crystal; space group; method; first-neighbor distance r(Fe–Pd) [Å]; first-neighbor distance r(Pd–In) [Å]
monoclinic Fe-Pd-In compound FePd₄In; C2/m, #12; r²SCAN; 2.72; 2.73